Simulation summary

[PBE with spin-orbit coupling, by independent particles and with the shift to HSE06's gap] demicheleite-(Cl) (BiSCl) in Pnma, no. 62, gap: HSE06, wavelength: 900, thickness: 500: electronic part of the relative permittivity at the IPA level with spin-orbit effects = 8.45
[r2SCAN] ZrCuAs in P63/mmc, no. 194: D_calc = 7.72 g/cc, formation energy ΔEcp relative to the most competing phases = 178 meV per atom, cohesive energy of the solid = 4.86 eV/atom, total DOS at the Fermi energy = 0.23 per eV per atom
[HSE06] TlLuS2 in P63/mmc: V/N = 25 Å^3/atom
[r2SCAN] GdRhBi in P-62m, no. 189: E_form = -0.8 eV/atom
[r2SCAN+rVV10] K3CdTl5 in Cmcm: D_calc = 6.52 g/cc, formation energy ΔEcp relative to the most competing phases = 24 meV per atom, cohesive energy of the solid = 1.90 eV/atom, total DOS at the Fermi energy = 0.24 per eV per atom
[PBEsol+U+V (U and V by linear response)] CsZnFeF6 in Imma, element: Fe: highest PBEsol+U+V on-site magnetic moment = 3.95 μB
[r2SCAN] UHfN2 in I41/amd: E_form = -1.7 eV/atom
[r2SCAN] LaIr3PtBe4 in P4/nmm, no. 129: magnetic moment per atom = 0.0 μ_B/atom
[HSE06] LiYTe2 in P-3m1, no. 164: calculated lowest direct bandgap = 1.78 eV
[r2SCAN+U] Be2MnO3 in Cmc21, no. 36: energy by which FM order is favored over the best competing order = -57 meV per magnetic atom
[r2SCAN] Tl4BaSBr4 in I4/m, no. 87: V/N = 37 Å^3/atom
[HSEsol] Li2HgBr4 in I-4: calculated lowest direct bandgap = 3.66 eV, D_calc = 4.46 g/cc, formation energy ΔEcp relative to the most competing phases = 18 meV per atom
[r2SCAN] Ba2SrPb2O7 in Cc: E_form = -2.1 eV/atom
[r2SCAN+U fit to orders, Monte Carlo] LTO La2NiO4: Néel temperature TN from a fit to the energies of magnetic orderings = 173 K [observed: Néel temperature 327 K (orthorhombic Bmab, oxygen excess near zero, sample dependent)]
[HSE06] Ac2HAsO2 in P3m1, no. 156: calculated lowest direct bandgap = 1.41 eV
[PBE] Ru2TaSi in Fm-3m, no. 225: calculated band-gap energy = 0.0 eV